Calculated properties

| Compound | Case | Functional | Remark | Result |
|---|---|---|---|---|
| Cl substituting for Ir at the Σ3 (112)[1-10] symmetric tilt grain boundary in CsCl-type IrAl | one solute atom per 0.88 nm² | RPBE | not checked against measurements | segregation energy from a substitutional site in bulk IrAl (negative if bound) (most stable site) -1.09 eV |
| Cu substituting for Ir at the coincidence interface of IrAl(110) with O-terminated α-quartz SiO2(0001) | substituting on the most compressed Ir site, one solute atom per 1.27 nm², matched at 10:6 surface cells, rotated by 0°, SiO2 strained by 1.4% and -0.6% | DFT-r2SCAN | not checked against measurements; an idealized interface, with no sites tried inside the SiO2; the partner has distorted; the host has moments that may be an artifact | segregation energy from a substitutional site in bulk IrAl (negative if bound) -0.56 eV |